First-principles data

PET-OMat-S (machine-learned potential) run on MgNiO2 in #166 (remark: without LO-TO splitting) finished: highest phonon wavenumber at q = 0 (without LO–TO splitting) = 542 cm-1
MACE-MPA-0+D3(BJ) (machine-learned potential) run on ordered Hf0.75Ti0.25S2, two-dimensional (2D) nanosheet, -2% biaxial strain in its plane (remark: without LO-TO splitting) finished: highest phonon wavenumber at q = 0 (without LO–TO splitting) = 355 cm-1
PET-OMAD-S (machine-learned potential) run on NaSbSTe in Pmm2 (remark: without LO-TO splitting) finished: highest phonon wavenumber at q = 0 (without LO–TO splitting) = 301 cm-1
PBE run on CsTlIBr in #123 (remark: without LO-TO splitting) finished: highest phonon wavenumber at q = 0 (without LO–TO splitting) = 89 cm-1
MACE-MPA-0 (machine-learned potential) run on Rb2LiLuCl6 in #166 (remark: without LO-TO splitting) finished: highest phonon wavenumber at q = 0 (without LO–TO splitting) = 325 cm-1
Stillinger-Weber (force field) run on ordered MoS0.5Se1.5, two-dimensional (2D) nanosheet, +4% uniaxial strain along a shortest lattice vector (remark: without LO-TO splitting) finished: highest phonon wavenumber at q = 0 (without LO–TO splitting) = 469 cm-1
MACE-MPA-0 (machine-learned potential) run on InPbSe2 in #123 (remark: without LO-TO splitting) finished: highest phonon wavenumber at q = 0 (without LO–TO splitting) = 103 cm-1
PET-OMAD-S (machine-learned potential) run on ordered Sc0.5In0.5N in #166 (remark: without LO-TO splitting) finished: highest phonon wavenumber at q = 0 (without LO–TO splitting) = 570 cm-1